Simulation summary

rhombohedral TiInSe2 (space group R3m, No. 160); r2SCAN; average Bader charge of In: 0.40 e; average Bader charge of Ti: 1.66 e; average Bader charge of Se: -1.03 e